Task: estimate the rev-vdW-DF2 result for atomic Br adsorbed on N-terminated ε-TaN(10-11).
Answer: d(Br_ads–Ta_surf), shortest 2.62 Å